First-principles data

When SrSi4O9 (C2) is calculated with HSE, the theoretical band gap is 6.57 eV. Experimentally, In2O3 (cubic, Ia-3) has a band gap of 2.8 eV (direct). We ran WC on In2O3 (R3m) and found that its theoretical band gap is 0.54 eV. When ZrNbSiC (P6_3mc) is calculated with r2SCAN+SOC, the theoretical band gap is 0.00 eV. When TiNbVBi (I4/mmm) is calculated with OFR2, the theoretical band gap is 0.00 eV. When ordered LiCl0.5Br0.5 (P-4m2) (at 2 gigapascals) is calculated with DD-r2SCANH, the theoretical band gap is 8.56 eV. When Ge4S3Te (C2/m) is calculated with GW (G₀W₀@r2SCAN), the theoretical band gap is 0.20 eV. We ran DD-RSH-CAM+SOC on Ba3P2O2Se6 (P-3m1) ((0001) biaxial strain, ε∥ = +1.5%, ε⊥ = 0) and found that its theoretical band gap is 2.70 eV. When ZrTa2AlC2 (P63mc) is calculated with HISS, the theoretical band gap is 0.00 eV.